According to PBE0-D3(BJ)/SMD//B3LYP-D4, the aqueous Ti(OH)3-OTi(OH)3 + H2O2 reaction (Ti–O cleaved, etchant O–O bond preserved, TiO2 cluster model) (3 further explicit waters, etchant at 1 mol/L, an alternative to the lowest path found, a path on which the metal first binds the new group) (remark: this method missed its lab check; the metal has fewer neighbors than in many solids, so may react far more easily than its film; the metal may hold too few waters; ωB97M-V's barriers on metals are below measured ones; forms with a further bridge, which can be much lower, were left out) has a Gibbs free energy barrier at 25 °C (largest rise from the reactants or any preceding minimum) of 33.6 kJ/mol.
At the r2SCAN+rVV10 level, hexafluorobutadiene adsorbed on bare bixbyite Y2O3(111) (coverage 0.52 per nm², intact) (remark: at best metastable, as a reacted form is lower in r2SCAN+rVV10) shows a deformation energy of the surface of 1.56 eV, an adsorbate deformation energy of 4.78 eV, an interaction energy of the strained adsorbate and surface in the distortion/interaction analysis of -9.31 eV and a non-local dispersion part of the adsorption energy of -0.45 eV.
At the r2SCAN with HSE06 band edges level, a substitutional Re impurity at the Zr site (Re_Zr) in HZO in Cmmm (remark: a charge may not be stable; the carriers may be the host's own) shows a lowest stable defect charge state of -3 e.
At the r²SCAN level, Cu at the Σ9 (114)[1-10] symmetric tilt grain boundary in fcc Ir (most stable site, one solute atom per 1.25 nm²) shows a solute-to-nearest-Ir distance for the Cu solute of 2.57 Å, a Bader charge on the Cu solute atom of 0.36 e and a Voronoi volume VV of solute Cu of 14.9 Å³.
According to harmonic transition-state theory on r2SCAN+rVV10//rev-vdW-DF2, the reaction Cu(Me-amd)* → Cu* + Me-amd* on Al-terminated θ-CuAl2(001) precovered with 21.9 Cu per nm² (1.46 nm² cell, Me-amd: N,N'-dimethylacetamidinate) (remark: the same calculation in rev-vdW-DF2 missed its lab check on clean surfaces' barriers; the layer has a lower arrangement that the search missed; the barrier may be too high, as the path starts above the reactants' lowest state; the surface itself rearranges; counts from the reactant's rearranged layer; the top may be too high, as its layer is in a higher form than the reactant's; the layer is metastable; may be too fast, as any rise to the separated fragments isn't counted) has a common logarithm of the reaction probability per molecule striking the surface from the gas at 300 °C of 0.0.
According to r²SCAN, an extra La atom in amorphous SiO2 of low density (charge +2, Fermi level at mid-gap, mean over cells' lowest sites) (remark: not checked against measurements; the glass is a bond-switching model) has a formation energy in the La-rich limit (bulk La reference) of -0.10 eV and a formation energy with μ_La set to the energy of an isolated La atom of -4.03 eV.
At the rev-vdW-DF2 level, SiMe2(NMe2)2 adsorbed on bare Al(111) (coverage 0.91 per nm², intact) (remark: the same calculation in r2SCAN+rVV10 missed its lab check) shows an E_slab+ads − E_slab − E_ads,free of -0.71 eV.
At the r2SCAN with a full core hole level, an O atom (neighbours Zn at 1.87 Å (which has 3 O), Zn at 2.02 Å (4 O), Zn at 2.08 Å (4 O), In at 2.26 Å (5 O); 1.49 Å from the defect) at an O vacancy (charge +2; the missing O was bonded to 1 In and 3 Zn; nearest metals Zn at 2.1 Å, Zn at 2.1 Å, In at 2.5 Å, Zn at 2.8 Å and In at 3.3 Å) in a-InZnO (In:Zn = 1:3) (1 eV broadening, energy scale calibrated to ZnO's measured peak) (remark: not checked against measurements; a learned potential made the glass) shows an O K-edge σ_abs at peak 1 of 4 of 1.38 Mb, an oxygen K-edge photoabsorption cross section at peak 2 of 4 of 0.73 Mb, an O K-edge XAS peak height (absolute cross section, 3rd of 4 peaks) of 0.46 Mb and a σ_peak (O K-edge, peak 4 of 4) of 0.49 Mb.
According to r²SCAN, interstitial N at the core of the 90° Shockley partial dislocation with C core atoms in silicon carbide in F-43m (Burgers vector 1/6⟨112⟩, line along ⟨110⟩, glide plane (111), core structure: glide set, with the double-period reconstruction, one defect per 12.3 Å of line) (remark: this method missed its lab check in Si) has a binding energy to the dislocation (positive = attractive) for a mid-gap Fermi level, charge state 0 at the core and +1 in the bulk of 4.55 eV, a binding energy to the dislocation in charge state +1 (positive = attractive) of 4.60 eV and a binding energy to the dislocation in charge state 0 (positive = attractive) of 4.42 eV.
According to RPBE//r2SCAN+rVV10, the reaction Ni(OCH3)* + F* + Si(CH3)3(OCH3)(g) → Ni(OCH3)2* + SiF(CH3)3(g) at a top Ni atom (originally bonded to 5 F) on NiF2(110) (1.20 nm² cell) (remark: not checked against measurements) has a reaction energy ΔE for taking up the ligand of -0.07 eV.
At the HSE06 level, an O vacancy with added H and F near the interface of amorphous HfO2 on amorphous SiO2 (0.3 Å into the amorphous HfO2 from interface 1) (remark: one site in one model; a metastable level; this method missed its lab check) shows an Et − Ev (+1/0), a-HfO2 of 1.27 eV and an Et − Ev (-1/-2), a-HfO2 of 4.12 eV.
At the r2SCAN-D4/SMD//B3LYP-D4 with no outer waters level, the aqueous conversion of [Ba(C6H4O2)(H2O)6] (distorted dodecahedral, singlet, ligand bound by 2 phenolic O) to [Ba(C6H4O2)(H2O)5] (capped trigonal prismatic, singlet, ligand bound by 2 phenolic O) (balanced by liquid water; ligand, in any protonation state: catecholate) (remark: not checked against measurements) shows a change in standard Gibbs free energy at 25 °C of -0.7 kJ/mol.
At the LAK on r2SCAN geometries level, an In atom (with a share of the trapped electrons; neighbours O at 2.08, 2.30, 2.33, 2.39 and 2.41 Å; nearest metal In at 2.92 Å; 2.48 Å from the defect) at interstitial H (charge -1; as a hydroxyl; nearest metals In at 2.5 Å, In at 2.5 Å, In at 2.5 Å, Ga at 2.9 Å and Ga at 3.1 Å) in amorphous In-Ga oxide (In:Ga = 1:2) (remark: such values missed their lab check, which had only other elements; a learned potential made the glass; metals trap two of the electrons, and in HSE06 such forms are almost never as stable as charge +1; includes a lasting rearrangement of the glass) shows a ¹¹⁵In quadrupolar coupling constant C_Q of -445 MHz and a quadrupole asymmetry parameter η of 0.29.
At the r2SCAN+rVV10 level, an N atom (in C9H17N2Zr; bonded to 2 C and Zr; one of 2 alike) of reacted ZrCp(NMe2)3 (split into C9H17FN2Zr (with F from the slab, with no bond to the surface) and C2H6N (on Si)) on α-cristobalite SiO2(101) at a surface fluorine coverage of 4.9 nm⁻² (coverage 0.61 per nm²) (remark: other products may be lower) shows a smallest bond length d(N–C) of 1.44 Å, a maximum N–C bond length of 1.45 Å, a length of the N–Zr bond of 2.06 Å and a z coordinate relative to the highest non-hydrogen atom of the slab without adsorbate of 3.6 Å.
At the HSE06 (partly with r2SCAN force constants) + T-matrix level, a substitutional Nb impurity at the Si site (Nb_Si) in beta-silicon nitride (charge +1) (remark: not checked against measurements; the defect's scattering is probably a little low; a charged defect's resonance can depend on the cell's size; this method makes the pure crystal's conductivity far too high) shows a minimum resonant phonon-scattering frequency, sharp or broad, from the phase shifts δ(ω) of 4.5 THz.
At the HSE06 on r2SCAN geometries level, an In atom (neighbours O at 2.09, 2.12, 2.15, 2.18, 2.32 and 2.36 Å; nearest metal In at 2.99 Å; 4.01 Å from the defect) at an O vacancy with one H 3.0 Å away (charge 0; as H on metal; the missing O was bonded to 2 In, 1 Ga and 1 Zn; the metals nearest to the vacant site are In at 1.9 Å, In at 2.0 Å, In at 2.6 Å, In at 2.9 Å and In at 3.4 Å) in amorphous In-Ga-Zn oxide (In:Ga:Zn = 2:3:1) (remark: a learned potential made the glass; the structure isn't a minimum in HSE06; this form is never the stable one in HSE06) shows an integrated s spin density within the atom's PAW sphere of 0.002 electrons, an atomic p spin population (PAW sphere) of 0.000 electrons and a local d spin magnetization in the PAW sphere of 0.000 electrons.
According to rev-vdW-DF2, an ordered monolayer of the alcohol C12H26O (R-OH → RO* + ½ H2, R = dodecyl) on adsorbate-free Cu(100) surface (3.94 molecules per nm², 1 per cell) (remark: not checked against measurements) has an average reaction energy per adsorbate (uncoated surface and gas as reference, negative = favourable) of -1.33 eV, an area-normalised energy of reaction between the uncoated substrate and the vapour (negative when exothermic) of -5.2 eV/nm² and a bare-surface work function Φ0 of 4.82 eV.
According to r2SCAN+rVV10, 6-layer WSe2 with the layer registry AbA/BcB/CaC/BcB/AbA/BcB (sites lettered from the bottom, anions in capitals) has an in-plane lattice constant held at the single-layer value of 3.303 Å, an electrostatic potential jump from the vacuum below to the vacuum above of -49.1 mV and an out-of-plane dipole moment per unit area P_2D (positive upward) of -0.435 pC/m.
According to binary-encounter-Bethe (BEB) theory on G0W0 levels//ωB97X-D3(BJ), gaseous GaMe2(NC4H8) (name: dimethyl(pyrrolidino)gallium) (remark: not checked against measurements) has a k_ion (Maxwellian electrons, kBT = 2 eV) of 7.1e-16 m³/s, a k_ion (Maxwellian electrons, kBT = 3 eV) of 5.2e-15 m³/s, a k_ion (Maxwellian electrons, kBT = 5 eV) of 3.2e-14 m³/s and a k_ion (Maxwellian electrons, kBT = 10 eV) of 1.7e-13 m³/s.
At the LDA on r2SCAN+rVV10 geometries level, an m-Hf0.5Zr0.5O2 (001) slab in vacuum (P21/c, 6 cation layers) (Hf and Zr in alternate planes, 2×1 cell, bare, doped with 1 La for Hf and 1 F for O per 53 Å² cell, dopants in the second cation layer at the face with the lower vacuum level before doping) (remark: not checked against measurements) shows a La incorporation energy from hexagonal La2O3 and HF with monoclinic HfO2 and H2O formed of -1.146 eV per La and a change in the vacuum-level step ΔE_vac due to doping (high-E_vac minus low-E_vac surface, labeled before doping) of -0.53 eV.
At the ωB97M-V/SMD//B3LYP-D4 level, the aqueous cleavage of the Si-Si bond of SiH2(NH2)-SiH3 (a cluster model of silicon-rich nitride) by water (3 further explicit waters, in pure water, associative path) (remark: this method missed its lab check) shows a ΔE‡_elec(gas) contribution to ΔG‡ (25 °C) of 65.6 kJ/mol, a continuum solvation contribution to ΔG‡ at 25 °C of -36.2 kJ/mol, a zero-point energy contribution to the Gibbs free energy of activation at 25 °C of -0.6 kJ/mol, a thermal enthalpy contribution to the Gibbs free energy of activation at 25 °C of -1.9 kJ/mol and a -TΔS term in the Gibbs free energy barrier at 25 °C of 44.8 kJ/mol.
At the HISS level, a substitutional Sn impurity at the In site paired with a substitutional N impurity at the O site (Sn_In–N_O) in IGZO in P2/m (with its cations ordered, on the In site with 6 O neighbours at a mean 2.19 Å and the O site with 3 In + 1 Zn neighbours at a mean 2.12 Å, net spin 2 μB at charge +2 and 1 μB at charge +1, in a metastable form at charge +1) (remark: one charge is never the lowest (negative U); the pair isn't bound at some charges; this method missed its lab check) shows a (2+/+) level relative to the valence band maximum of 0.95 eV and a (2+/+) level's depth below the conduction band minimum of 3.09 eV.
At the CCSD(T)//ωB97X-D3(BJ) level, the gas-phase silylation BBr3 + SiHCl3 → BBr2SiCl3 + HBr (remark: not checked against measurements; its basis overbinds saddles with such heavy atoms, so the barrier is probably too low) shows an activation enthalpy at 298 K relative to the separated reactants on the singlet surface of 159.6 kJ/mol.
According to binary-encounter-Bethe (BEB) theory on G0W0 levels//ωB97X-D3(BJ), gaseous WF2Cl2 (name: dichlorodifluorotungsten) (remark: not checked against measurements) has a total electron-impact ionization cross section at 70 eV of 13.5 Å², a total electron-impact ionization cross section at 100 eV of 13.5 Å², a total electron-impact ionization cross section at 200 eV of 11.1 Å², a total electron-impact ionization cross section at 500 eV of 6.73 Å² and a total electron-impact ionization cross section at 1000 eV of 4.14 Å².
According to PBEsol on r2SCAN geometries, Y diffusion by exchange with a vacancy in Ni2Al3 in P-3m1 (on Ni's site, paired with a vacancy of Ni, rich limits set by the pure elements or spontaneous vacancies, ignoring other compounds) (remark: the same calculation in r2SCAN missed its lab check; diffusion in real samples may be far faster) has a Ni-rich activation energy for diffusion via equilibrium vacancies of 3.68 eV and an Al-rich activation energy for diffusion via equilibrium vacancies of 2.13 eV.
At the r²SCAN level, a substitutional C impurity at the O site (C_O) in wurtzite zinc oxide (remark: this charge state isn't settled) shows a Bader charge of the C atom in charge state +6 of 2.30 e.
According to HSE06, a substitutional Ir impurity at the Zr site (Ir_Zr) in baddeleyite (zirconium dioxide) (net spin 0 μB at charge -1 and 1 μB at charge -2) (remark: one charge is never the lowest (negative U)) has a generalized coordinate change ΔQ, charge states -1/-2 of 15.72 amu^½ Å and a largest single-atom relaxation between charge states -1 and -2 of 1.06 Å.
At the r2SCAN+rVV10 level, a ferroelectric Pca2_1 Hf0.5Zr0.5O2(111) film sandwiched between Ru(0001) electrodes under short-circuit conditions (6 cation planes thick, ordered alloy, hcp Ru strained to fit the film, abrupt single-domain model, polarization counted from cubic fluorite, with Al in place of the metal of the electrode's first plane at its top interface, polarized away from the top interface, at the interface that the polarization points away from) (remark: not checked against measurements) shows a number of contacts from film O to electrode Al, normalized by interface area of 8.8 per nm², a d_min(O_film–Al_electrode) of 1.76 Å, an average O(film)–Al(electrode) contact distance of 1.86 Å, a number of contacts from film Hf to electrode Al, normalized by interface area of 11.0 per nm², a d_min(Hf_film–Al_electrode) of 2.97 Å and an average Hf(film)–Al(electrode) contact distance of 3.28 Å.
According to r2SCAN+rVV10, a single Co adatom on Ru(0001) with Pd in a quarter of its top layer (remark: this method missed its lab check on metal adatoms; the added element's arrangement is assumed) has an adatom adsorption energy, E_ads = E(slab+atom) − E(slab) − E(atom) of -4.024 eV.
According to r2SCAN+rVV10, the reaction Si-H + HBr → Si-Br + H2 of one molecule with one Si-H bond in hydrogenated amorphous silicon carbonitride (a-SiCN:H, 21 at.% H, Si46N32C26H28 cell) (at one 1.49 Å bond picked for a low transition state, with the attacked Si bonded to 1 H and 3 C, and the leaving H to 1 Si, with the molecule beside it, before it reacts) (remark: the glass is a bond-switching model) has a Si–H distance (attacked atom to leaving atom) of 1.50 Å, a Si–Br distance (attacked atom to the molecule's Br) of 3.97 Å, a distance between the Br of the molecule and the transferred H of 1.49 Å and an interatomic distance from the departing H to the transferring H of 1.16 Å.
According to ωB97M-V//ωB97X-D3(BJ), gaseous AsMe(OSiMe3) (name: methyl(trimethylsiloxo)arsenic) (remark: not checked against measurements) has an electron affinity E(optimized neutral) − E(optimized anion) of 0.91 eV.
According to r²SCAN, an extra Nb atom in amorphous W4N (relaxed from the largest voids, mean over sites) (remark: a learned potential made the glass) has a net Bader charge on Nb at the saddle point of the lowest-barrier jump of 1.07 e, an atomic volume of Nb from Bader analysis, saddle point of the easiest hop of 14.0 Å³, a local magnetic moment of Nb at the transition state of the lowest-barrier jump of 0 Bohr magnetons and a nearest-neighbor distance of Nb at the saddle point of the lowest-barrier hop of 2.14 Å.